Computed values

PBEsol run on NbWC [P3m1], (11-20) surface, 4.6 Å film finished: surface energy = 3.55 J m-2
optB86b-vdW run on lanthanum aluminate [Imma], zinc on the aluminum site (Zn_Al), 1 in 8 finished: total spin moment per cell = 0.999 μ_B, largest local spin magnetic moment μ_spin = 0.112 μ_B
HSE06@PBE run on WSSe [P-3m1], sheet, 4 layers finished: VBM depth below vacuum = 4.62 eV
LDA run on tantalum hemicarbide, thin (10-10)-oriented layer, about 8 Å thick, with V for the outermost Ta (remark: doubtful) finished: work function = 3.04 eV
PBEsol run on Fe6SnGe2Si3 [P3m1] finished: average DOS within approximately ±0.4 eV of the Fermi level = 0.870 states/eV per atom, spin polarization around the Fermi energy = -60.69 %, largest local spin magnetic moment μ_spin = 1.149 μ_B, ΔE_mix vs. P-6m2 Fe2GeSi and P-6m2 Fe2SnSi = 3.948 meV/atom
PBEsol run on AuRbCl3 [C2/m] finished: V/N = 28.4 Å3/atom
PBEsol run on WCoSi4 [P4/mmm], Mn substituting for Co, 1 in 4 finished: lattice parameter a = 3.497 Å, lattice parameter c = 6.814 Å, doped-site bond distance d_avg, averaged over the 8 nearest neighbours = 2.322 Å, change in average atomic volume = -0.018 %
PBE run on hcp thallium finished: lattice parameter a = 3.618 Å, lattice parameter c = 5.559 Å, calculated density = 10.77 g/cc, ⟨d_NN⟩ = 3.477 Å, smallest interatomic separation = 3.477 Å; vs lab value: a = 3.46 Å (hex), density = 11.8 g/cm³ (hexagonal, single crystal, 300 K)